Simulation summary

DFT-r2SCAN predicts that an oxygen–oxygen defect pair (O_F–O_F) in CaF₂ (calcium fluoride) (Fm3̄m) (charge 0, D2h symmetry, local vibrational mode: the highest of 3, mainly a stretch of O-O) has a Δω_harm (¹⁶O → ¹⁸O at both defect O atoms) of -46.0 1/cm.
DFT-r2SCAN predicts that Ag on Zn's site next to interstitial H in zinc-blende ZnS (F-43m) (charge 0, C3v symmetry, local vibrational mode: the 2nd highest of 4, a bend or wag of H across its bond to S, 2-fold degenerate) has a harmonic frequency shift on replacing the defect's hydrogen with deuterium of -132.2 1/cm and a ν(H)/ν(D) (harmonic, H → D at the defect) of 1.342.
DFT-r2SCAN predicts that a vacancy–oxygen defect pair (V_W–O_Se) in 2H-tungsten diselenide (2H polytype, at the measured lattice, charge -1, Cs symmetry, local vibrational mode: the 2nd highest of 4, an asymmetric W-O-W stretch) (remark: the ground state's spin is unsure) has a harmonic ¹⁶O → ¹⁸O isotope shift for the defect O atom of -25.3 1/cm.
DFT-r2SCAN predicts that C on N's site next to Si on Al's site in wurtzite AlN (P63mc) (charge 0, Cs symmetry, local vibrational mode: the only one, shared by the defect's Si and C) has a change in harmonic wavenumber when the defect's carbon-12 atom is replaced by carbon-13 of -25.4 1/cm and a ²⁸Si→³⁰Si isotope shift of the harmonic frequency for the defect's Si atom of -5.0 1/cm.
DFT-r2SCAN predicts that Mg on In's site next to Si on In's site in zinc-blende InP (F-43m) (charge 0, Cs symmetry, local vibrational mode: the 9th highest of 12 found about its light atoms, in a phonon gap) (remark: its lab check passed, but had no case like this; further local modes may be missing) has a ²⁸Si→³⁰Si isotope shift of the harmonic frequency for the defect's Si atom of -1.5 1/cm and a harmonic isotopic frequency shift on replacing ²⁴Mg with ²⁶Mg at the defect's Mg site of -0.5 1/cm.
DFT-r2SCAN gives a sulfur–nitrogen defect pair (S_As–N_As) in cubic gallium(III) arsenide (charge +1, Cs symmetry, local vibrational mode: the highest of 3) (remark: the cell may be too small) a harmonic wavenumber shift Δν for ¹⁵N-for-¹⁴N substitution at the defect's nitrogen atom of -15.0 1/cm.
DFT-r2SCAN gives a nitrogen–aluminum defect pair (N_O–Al_La) in hexagonal lanthana (P3̄m1) (charge -1, at a 4-fold site of O, C1 but nearly Cs symmetry, local vibrational mode: the 3rd highest of 4) (remark: its lab check passed, but had no case like this) a Δω_harm (¹⁶O → ¹⁸O at an O site 1.82 Å from the defect Al) of -16.4 1/cm.
DFT-r2SCAN predicts that a titanium–magnesium defect pair (Ti_Si–Mg_Si) in β-silicon nitride (charge -1, C1 symmetry, local vibrational mode: the highest of 4, mostly of atoms other than the defect's Mg) has a ν_harm(¹⁵N) − ν_harm(¹⁴N) for substitution of one N at a distance of 1.93 Å from the defect Mg of -29.0 1/cm.
DFT-r2SCAN predicts that a silicon–indium defect pair (Si_Ga–In_Ga) in monoclinic gallium(III) oxide (charge +1, at a 6-fold site of Ga and a 4-fold site of Ga, C1 symmetry, local vibrational mode: the 3rd highest of 4, mainly a stretch of O-Si) (remark: its lab check passed, but had no case like this) has a ²⁸Si→³⁰Si isotope shift of the harmonic frequency for the defect's Si atom of -8.8 1/cm and a Δω_harm (¹⁶O → ¹⁸O at an O site 1.65 Å from the defect Si) of -11.0 1/cm.
DFT-r2SCAN gives a vacancy of O next to interstitial H in alpha-quartz GeO2 (P3121) (charge +1, C1 symmetry, local vibrational mode: the 4th highest of 4, mostly of atoms other than the defect's H, in a phonon gap) (remark: its lab check passed, but had no case like this) a harmonic frequency shift on replacing the defect's hydrogen with deuterium of -8.4 1/cm, a ν(H)/ν(D) (harmonic, H → D at the defect) of 1.021 and a Δω_harm (¹⁶O → ¹⁸O at an O site 1.00 Å from the defect H) of -14.5 1/cm.
DFT-r2SCAN predicts that an yttrium–silicon defect pair (Y_Zr–Si_Zr) in baddeleyite (zirconium dioxide) (charge -1, C1 symmetry, local vibrational mode: the 2nd highest of 3) (remark: its lab check passed, but had no case like this) has a ²⁸Si→³⁰Si isotope shift of the harmonic frequency for the defect's Si atom of -7.9 1/cm and a Δω_harm (¹⁶O → ¹⁸O at an O site 1.64 Å from the defect Si) of -25.3 1/cm.